r²SCAN-D4//ωB97X-D3(BJ) run on Nb(OH)Cl4 + H2O → Nb(OH)2Cl3 + HCl (gas-phase protonolysis) (remark: the same calculation in ωB97M-V missed its lab check on transition metals' reaction enthalpies) finished: reaction enthalpy ΔH_r (298 K) = -4.9 kJ/mol
CCSD(T)//ωB97X-D3(BJ) run on the gas-phase protolysis BCl(OCH3)2 + CH3OH → B(OCH3)3 + HCl finished: reaction enthalpy ΔH_r (298 K) = -46.0 kJ/mol
PW6B95-D3(BJ)//ωB97X-D3(BJ) run on gas-phase ligand-exchange reaction SiF4 + BBr3 → SiBrF3 + BBr2F (remark: not checked against measurements) finished: reaction enthalpy ΔH_r (298 K) = -5.9 kJ/mol
r²SCAN-D4//ωB97X-D3(BJ) run on Sn(CH3)3(OH) + H2O → Sn(CH3)2(OH)2 + CH4 (gas-phase protonolysis) finished: reaction enthalpy ΔH_r (298 K) = -62.8 kJ/mol
ωB97M-V//ωB97X-D3(BJ) run on SiClF2CH3 + HF → SiClF3 + CH4 (gas-phase protonolysis) finished: reaction enthalpy ΔH_r (298 K) = -126.5 kJ/mol, free enthalpy of reaction Δ_rG at 100 °C and 1 bar = -120.8 kJ/mol, free enthalpy of reaction Δ_rG at 200 °C and 1 bar = -119.0 kJ/mol, free enthalpy of reaction Δ_rG at 300 °C and 1 bar = -117.0 kJ/mol, free enthalpy of reaction Δ_rG at 400 °C and 1 bar = -114.8 kJ/mol
ωB97M-V//ωB97X-D3(BJ) run on gas-phase abstraction TiCpCl3 + SiCl3 → TiCpCl2 + SiCl4 (remark: this method missed its lab check on transition metals' reaction enthalpies) finished: reaction enthalpy ΔH_r (298 K) = -138.7 kJ/mol, free enthalpy of reaction Δ_rG at 100 °C and 1 bar = -131.9 kJ/mol, free enthalpy of reaction Δ_rG at 200 °C and 1 bar = -129.8 kJ/mol, free enthalpy of reaction Δ_rG at 300 °C and 1 bar = -127.7 kJ/mol, free enthalpy of reaction Δ_rG at 400 °C and 1 bar = -125.6 kJ/mol
r²SCAN-D4//ωB97X-D3(BJ) run on oxidative addition step Ir(acac)(CO) (g) + PH3 (g) → IrH(acac)(PH2)(CO) (g), acac: acetylacetonate (remark: the same calculation in ωB97M-V missed its lab check on transition metals' reaction enthalpies) finished: reaction enthalpy ΔH_r (298 K) = -216.7 kJ/mol
ωB97M-V//ωB97X-D3(BJ) run on gas-phase ligand-exchange reaction SiCl(CH2CH3)(CH3)2 + Zn(C2H5)2 → SiCl(CH2CH3)2(CH3) + Zn(C2H5)(CH3) (remark: not checked against measurements) finished: reaction enthalpy ΔH_r (298 K) = -11.2 kJ/mol, free enthalpy of reaction Δ_rG at 100 °C and 1 bar = -11.0 kJ/mol, free enthalpy of reaction Δ_rG at 200 °C and 1 bar = -10.7 kJ/mol, free enthalpy of reaction Δ_rG at 300 °C and 1 bar = -10.4 kJ/mol, free enthalpy of reaction Δ_rG at 400 °C and 1 bar = -10.0 kJ/mol
r²SCAN-D4//ωB97X-D3(BJ) run on gas-phase abstraction Ru(CH2CHCH2)2(cod) + H → Ru(cyclo[CH2CH2CHCHCH2CHCHCH])(CH2CHCH2)2 + H2, cod: 1,5-cyclooctadiene (remark: the same calculation in ωB97M-V missed its lab check on transition metals' reaction enthalpies) finished: reaction enthalpy ΔH_r (298 K) = -43.8 kJ/mol
PBE0-D3(BJ)//ωB97X-D3(BJ) run on Sn(NH2)2Cl2 + NH3 → Sn(NH2)3Cl + HCl (gas-phase protonolysis) finished: reaction enthalpy ΔH_r (298 K) = 83.8 kJ/mol
ωB97M-V//ωB97X-D3(BJ) run on gas-phase ligand-exchange reaction WF6 + In(CH3)3 → W(CH3)F5 + In(CH3)2F (remark: not checked against measurements) finished: reaction enthalpy ΔH_r (298 K) = 52.4 kJ/mol, free enthalpy of reaction Δ_rG at 100 °C and 1 bar = 44.8 kJ/mol, free enthalpy of reaction Δ_rG at 200 °C and 1 bar = 42.7 kJ/mol, free enthalpy of reaction Δ_rG at 300 °C and 1 bar = 40.7 kJ/mol, free enthalpy of reaction Δ_rG at 400 °C and 1 bar = 38.7 kJ/mol
r²SCAN-D4//ωB97X-D3(BJ) run on Al(C2H5)(OH)2 + H2O → Al(OH)3 + C2H6 (gas-phase protonolysis) finished: reaction enthalpy ΔH_r (298 K) = -144.0 kJ/mol
PBE0-D3(BJ)//ωB97X-D3(BJ) run on gas-phase ligand exchange Ta((CH3)3CN)(N(CH3)2)3 + AlH(CH3)2 → TaH((CH3)3CN)(N(CH3)2)2 + Al(N(CH3)2)(CH3)2 (remark: not checked against measurements) finished: reaction enthalpy ΔH_r (298 K) = -3.6 kJ/mol
CCSD(T)//ωB97X-D3(BJ) run on the gas-phase protolysis WO(NH2)2Cl2 + NH3 → WO(NH2)3Cl + HCl (remark: the same calculation in ωB97M-V missed its lab check on transition metals' reaction enthalpies) finished: reaction enthalpy ΔH_r (298 K) = 25.6 kJ/mol
r²SCAN-D4//ωB97X-D3(BJ) run on gas-phase ligand-exchange reaction SiH2ClCH3 + BH3 → SiH3Cl + BH2CH3 (remark: not checked against measurements) finished: reaction enthalpy ΔH_r (298 K) = -6.1 kJ/mol
PW6B95-D3(BJ)//ωB97X-D3(BJ) run on the gas-phase protolysis TaFI4 + HF → TaF2I3 + HI (remark: the same calculation in ωB97M-V missed its lab check on transition metals' reaction enthalpies) finished: reaction enthalpy ΔH_r (298 K) = -47.3 kJ/mol